DFT results

Crystal  Symmetry  lab value  Method  Result
monoclinic Be16Si16As31P  C2, No. 5  -  r2SCANh  calculated band gap 1.77 eV
Ni5Al3  Cmmm  density = 6.7 g/cm³  DFT-r2SCAN  density ρ 6.85 g/cm^3; signed distance to the hull of all other phases (positive above) -4 meV per atom; cohesion energy 4.81 eV/atom; density of states at the Fermi energy 0.48 per eV per atom
tetragonal VTiC(112) slab  I-42d, No. 122  -  DFT-r2SCAN  surface energy per unit area 2.91 J/m2
MgCoGe2O6  C2/c  -  r2SCAN+U  ΔG_OH* 0.58 eV; η_OER 0.88 V; free energy change from *OH to *O 2.11 eV; distance of the descriptor ΔG(*O) − ΔG(*OH) from 1.6 eV 0.51 eV